Task: estimate the mBJ result for monoclinic As2Ba4NPZn2 (Pm) (-1.5% equibiaxial strain in (001), other strain components zero).
Answer: calculated smallest direct gap 1.081 eV

Q: What does rev-vdW-DF2 give for trigonal Al6BGaN8 (P3m1) (using the InAl6BN8 cell parameters)?
A: The calculated smallest direct gap is 3.278 eV.